Crystal & Space group & Functional & Long-wavelength limit of the optical refractive index n$_{∞}$ & ε$_{inf}$ & Index of refraction at 589 nm & Birefringence in the long-wavelength limit & 589 nm birefringence & Reciprocal dispersive power \\
\hline
Fr2AmTe3O12 & R-3m & r2SCAN shifted to the HSE06 gap & 1.89 & 3.58 & 1.94 & 0.082 & 0.104 & 25 \\